Calculations on MgHg$_2$Zn$_3$Te$_6$ [P3m1, #156] with SevenNet-l3i5 (machine-learned potential) yield a formation energy of -0.42 eV per atom.
Calculations on Au$_2$CdGeS$_3$Te [Cm, #8] with r2SCAN yield a volume of 24.9 Å³ per atom.